Calculated properties

Within DFT-r2SCAN, trigonal Bi$_2$S$_5$Sr$_2$ [P$\bar{3}$m1] is found to have an E$_{form}$ of -1.29 eV/atom.

orthorhombic AlSi$_7$Ti$_4$ [Pmm2] was studied in DFT-r2SCAN, where its E$_{form}$ equals -0.56 eV/atom.